According to r2SCAN+rVV10, a (100) slab of Si₅C (space group I-4m2, tetragonal) (3.6 Å film, hydrogen-capped) has an ionization potential of 4.47 eV.

According to PBE+D3(BJ), the (11-20) surface of SnSiGe2 (space group R3m) (4.1 Å film, hydrogen-capped) has an ionization potential of 4.86 eV.

At the GGA-PBE level, a (010) slab of NbTaO₅ (space group P2₁/m, monoclinic) (5.7 Å film) shows an ionization potential of 6.16 eV.

At the AM05 level, a two-dimensional (2D) nanosheet of Zr₂Hf₂S₄TeSe₃ (remark: doubtful) shows an ionization potential of 5.32 eV.

At the HSE06@PBE level, a (110) slab of c-BN (9.0 Å film) shows an ionization potential of 7.58 eV.

At the optB88-vdW level, a two-dimensional (2D) nanosheet of ZrHfN₂Cl₂ (space group R3m, rhombohedral) (1 layer) shows an ionization potential of 6.97 eV.

According to r2SCAN+rVV10, a two-dimensional (2D) nanosheet of 1T-HfSe₂ (space group P-3m1, trigonal) (2 layers) has an ionization potential of 5.80 eV.

At the GGA-PBEsol level, a (11-20) slab of HgCd₄S₅ (space group R3m, rhombohedral) (4.1 Å film) shows an ionization potential of 5.84 eV.

At the vdW-DF-C09 level, a (0001) slab of 4H-Ge (space group P6₃/mmc, hexagonal) (13.1 Å film, hydrogen-capped) shows an ionization potential of 4.32 eV.

At the r²SCAN level, the (100) surface of LaCoSi (space group P4/nmm) (4.0 Å film) shows an ionization potential of 3.01 eV.

According to revPBE+D3(BJ), a (11-20) slab of AlAuTe₂ (space group R3m, rhombohedral) (8.9 Å film) has an ionization potential of 5.19 eV.

According to GGA-PBEsol, a (11-20) slab of TiTl₂F₆ (space group P-3m1, trigonal) (8.8 Å film) has an ionization potential of 7.66 eV.